Within G0W0 with spin-orbit coupling, InAsSe3 (Cmc21, No. 36) is found to have a computed band gap of 1.2 eV.